First-principles data

According to hybrid DFT (HSE06), the (100) surface of WCo2Ni (space group I-4m2, no. 119) (3.5-Å-thick slab) has a net magnetization of 1.0 Bohr magnetons per atom. At the optPBE-vdW level, the (11-20) surface of YVN2 (space group P63/mmc) (6.1 Å film) (remark: doubtful) shows an electron work function of 2.8 eV.